According to SevenNet-0 (machine-learned potential), Hg3S4Sn (space group Amm2) has a formation energy per atom of -0.16 eV per atom.
At the r2SCAN meta-GGA level, Co3Ni (space group I4/mmm) (at 2 GPa) shows an average DOS within approximately ±0.2 eV of the Fermi level of 0.741 states/eV per atom, an average Fermi velocity of 3.887 10⁵ m/s, a degree of spin polarisation around EF of -65.60 % and a largest local magnetic moment (spin contribution) of 1.930 Bohr magnetons.
According to AM05, IrY2Zn (space group P4/mmm) has a formation energy per atom of -0.56 eV per atom.
At the vdW-DF2 level, Al7Pd2Y3 (space group R-3m) shows an average DOS within approximately ±0.4 eV of the Fermi level of 0.509 states/eV per atom.
At the BLYP level, As2Ca4ClI (space group R-3m) shows a formation energy per atom of -1.79 eV per atom.
At the DFT (PBEsol) level, SSbY (space group P4/nmm) shows an average DOS within approximately ±0.4 eV of the Fermi level of 0.099 states/eV per atom, a Hill-averaged shear modulus GH of 46.47 GPa, a Hill-averaged Young's modulus of 116.9 GPa, a maximum phonon frequency at Γ (simulation cell) of 282.0 cm^-1, a polycrystalline Poisson's ratio ν (Hill average) of 0.258 and an aggregate compressional wave velocity VP of 4.943 km s⁻¹.
At the DFT-LDA level, Pd3Pt9Al4 (space group Amm2) (remark: doubtful: it includes the strain energy of another functional's geometry) shows a formation energy per atom of -0.71 eV per atom.
According to AM05, GeHfO4 (space group I-4m2) has an electron effective mass of 0.53 m₀.
At the HSE06 hybrid DFT level, GeLu (space group Cmcm) shows a calculated band gap of 0.00 eV.
According to HSE06 hybrid DFT, C5Nb2Si3 (space group I-4m2) (-3.6% biaxial strain in the (001) plane) has a calculated band gap of 0.00 eV.
At the evGW@r²SCAN level, LiO6ScSn2 (space group R3) shows a calculated band gap of 5.16 eV.
According to r2SCAN meta-GGA, Fe2NiZnP (space group P4/mmm) (remark: not the ground state) has a calculated band gap of 0.00 eV.
According to DFT-LDA, YCoIn5 (space group P4/mmm) has an average DOS within approximately ±0.2 eV of the Fermi level of 0.368 states/eV per atom.
At the rMGGAC level, PtSe4V (space group C2/m) shows a net magnetization of 0.20 Bohr magnetons per atom.
At the vdW-DF3-opt1 level, InLa6Pb2 (space group P-62m) shows an average DOS within approximately ±0.2 eV of the Fermi level of 1.533 states/eV per atom.
At the MACE-MPA-0 (machine-learned potential) level, perovskite F3MnTl (-2% uniaxial strain along [001]) shows an energy difference ΔE with respect to the unstrained lattice of 1.501 meV/atom and a uniaxial tensile stress (negative in compression) of -1.522 GPa.